Simulation summary

(110)-oriented cubic CsRbGeF₆ surface in F4̄3m, cubic, 9.5 Å thick
functional: GGA-PBE
surface energy: 0.13 J m⁻²

trigonal GeSSe in P3m1, trigonal, sheet, 4 ML
functional: r2SCAN+rVV10
remark: doubtful
EA: 6.30 eV

YScAlN3 in P3m1, neutral Sc vacancy, 24-atom cell, from the pure elements
functional: r²SCAN
remark: doubtful: it includes the strain energy of another functional's geometry
defect formation enthalpy ΔH_f: 9.98 eV

trigonal ScInSe₃ in P3m1, trigonal, sheet, 1-layer
functional: r2SCAN+D3(BJ)
remark: doubtful
EA: 3.80 eV

RuAl2B6 in R-3m, neutral Al vacancy, 36-atom cell
functional: GGA-PBE
average nearest-neighbor outward relaxation at the defect site: 0.018 Å
maximum host-atom displacement Δr_max: 0.221 Å

aluminium nitride, (10-10) film, roughly 8 Å in thickness, outermost Al sites occupied by In
functional: GGA-PBE
E_vac − E_VBM: 4.72 eV

Sr2Cu6P5 in I4/mmm, As substituting for P (site 3 of 3), 10% As
functional: GGA-PBE
DOS within ~0.4 eV of E_F: 0.232 states/eV per atom

trigonal InGa₂AsSb₂ in P3m1, trigonal, point defect Te_Sb (next to 1 Ga and 3 In), 1 in every 8 substituted
functional: r²SCAN
unit cell dimension a: 4.358 Å
lattice constant c: 10.66 Å
⟨d_NN⟩ (dopant site, 4-fold coordination): 2.846 Å
volumetric strain based on volume per atom: 1.157 %

(100)-oriented tetragonal YSc₂InN₄ surface in I4̄m2, tetragonal, 11.6 Å thick
functional: RPBE
calculated energy gap: 1.07 eV

BAlSb2 in R3m, Ge substituting for B, 1 in 7
functional: WC
remark: doubtful: it includes the strain energy of another functional's geometry
substitution energy: -0.85 eV

monoclinic Li₂ZnSi₃ in Cm, monoclinic, point defect In_Si (next to 3 Li and 4 Si), 1 in every 12 substituted
functional: GGA-PBE
substitution energy: -0.01 eV

trigonal MgHg₃Zn₂S₆ in P3m1, trigonal, neutral point defect V_Hg (site 2 of 3), 36-atom supercell
functional: GGA-PBE
remark: doubtful: the moment doesn't fit the electron count, so bands are partly filled on this k-mesh
net magnetic moment of the simulation cell (spin only): 0.907 Bohr magnetons
largest single-site spin moment (m_max): 0.127 Bohr magnetons

copper, (001) film, around 7 Å in thickness
functional: GGA-PBEsol
vacuum work function: 4.68 eV

rhombohedral CdFeO₂ in R3̄m, rhombohedral, neutral point defect Cd_Fe, 28-atom supercell, referenced to the pure elements
functional: GGA-PBEsol
remark: doubtful: it includes the strain energy of another functional's geometry
defect formation enthalpy ΔH_f: -0.72 eV

(010)-oriented monoclinic silicon dioxide surface in Cc, monoclinic, 13.1 Å thick
functional: PBE+D3
E_vac − E_VBM: 6.48 eV
experiment: SiO2 (amorphous): ionisation energy 9.4 eV

monoclinic ZrTiN₂ in Pm, monoclinic, point defect Hf_Ti (site 1 of 3), 1 in every 6 substituted
functional: GGA-PBE
DOS within ~0.4 eV of E_F: 0.407 states/eV per atom

Ru2PtNi in P3m1
functional: PET-OMat-S (machine-learned potential)
single-crystal elastic constant C44: 70.03 GPa
ν_H: 0.327
longitudinal sound velocity v_l (polycrystalline): 5.229 km s⁻¹
aggregate shear-wave velocity V_S: 2.654 km s⁻¹
Debye temperature Θ_D from the average sound velocity: 370.6 K

HgZn2S2Se in Imm2
functional: Stillinger-Weber (force field)
bulk modulus K: 71 GPa

(100)-oriented tetragonal WTiO₄ surface in I4̄m2, tetragonal, 7.7 Å thick
functional: LDA
mean nearest-neighbour distance: 1.881 Å
slab thickness between the outermost nuclei: 6.651 Å
minimum nearest-neighbour distance: 1.783 Å

(110)-oriented L10 titanium monoaluminide surface, 4.0 Å thick
functional: GGA-PBE
DOS within ~0.2 eV of E_F: 2.165 states/eV per atom

cubic Ti₆AlTlN₂ in Fm3̄m, cubic
functional: GGA-PBE
remark: doubtful
DOS within ~0.4 eV of E_F: 1.036 states/eV per atom

BaZnOS in Cmcm, (100) surface, 3.9 Å film
functional: optB88-vdW
EA: 1.49 eV

InAl3P4 in P3m1, neutral P interstitial, 32-atom cell
functional: LDA
calculated occupied-unoccupied gap: 0.000 eV

orthorhombic Al₄NAs₂P in Pmm2, orthorhombic
functional: GGA-PBEsol
volume: 18.3 Å^3/atom